| Compound | Method | d(Ga-Cl) to the leaving ligand in the reactant [angstrom] | Σ(Wiberg-Mayer bond orders) to the leaving ligand | Relaxed force constant of the dissociating bond [N/m] | QTAIM charge of the leaving ligand in the reactant [e] | Electronic dissociation energy to frozen fragments [kJ/mol] |
|---|---|---|---|---|---|---|
| the gas-phase reaction GaCl2(NMe2) → GaCl(NMe2) + Cl | PBE0-D3(BJ) | 2.119 | 0.97 | 252 | -0.58 | 428 |
| the gas-phase reaction GaCl2 → GaCl + Cl | PBE0-D3(BJ) | 2.154 | 1.04 | 208 | -0.55 | 211 |